Ba₃MgO₉Te₂ (P3̄m1); r2SCAN meta-GGA; wavelength (dip in reflectance) 570 nm; reflectance (dip in reflectance) 6 %